Calculated properties

| formula | symmetry | method | avg. spin mag. moment per Cr (own + induced) [Bohr magnetons] |
|---|---|---|---|
| ScCrTeO6 | P-31c | r2SCAN+U | 3 |